crystal & space group & system & method & remark & result \\
\hline
orthorhombic MoTaB & Cmcm, orthorhombic & (0 0 1) face, 4.7 Å film & GGA-PBEsol & - & N(E) within ~0.2 eV of E$_F$ 0.481 states/eV per atom \\
α-Ta2C & P-3m1 & Pb substituting for Ta, 1 in 18 & r2SCAN+SOC & doubtful: it includes the strain energy of another functional's geometry & ΔE$_{sub}$ 5.27 eV \\
Ca2RuPt3Si4 & P-4m2 & neutral Ru-on-Pt antisite (5-fold site), 30-atom cell, from the pure elements & r2SCAN meta-GGA & - & defect formation energy 1.28 eV \\
TiTe2 & P63mc & S substituting for Te (site 1 of 2), 1 in 16 & r2SCAN+D3(BJ) & - & a-axis lattice constant 3.739 angstrom; c-axis lattice parameter 13.47 angstrom; mean dopant–neighbour distance over the 3 closest atoms 2.409 angstrom; ΔV/V (per-atom volumes) -1.059 % \\